Simulation summary

PBEsol, harmonic predicts that tetragonal LaNaS4 in P4/nbm (element: Na) has a root-mean-square displacement of Na along one axis at 298 K by PBEsol of 0.167 Å.